At the AM05 level, Cu2In3Ga3P4S4 [I222] (remark: doubtful: it includes the strain energy of another functional's geometry) shows an enthalpy of mixing ΔH_mix from the P-4m2 end members CuIn3P2S2 and CuGa3P2S2 of 6.909 meV atom⁻¹.